Calculated properties

- Li3YPu2S6 (C2/m): DFT (r2SCAN) electron mass (along b) 12 m_e